BLYP predicts that tetragonal CoGaGe (P4/nmm, tetragonal) (remark: doubtful: it includes the strain energy of another functional's geometry) has an energy of formation of 0.07 eV/atom.
PET-MAD-S 1.6 (machine-learned potential) predicts that cubic W3Sn (Pm-3n, cubic) has an energy of formation of 0.38 eV/atom.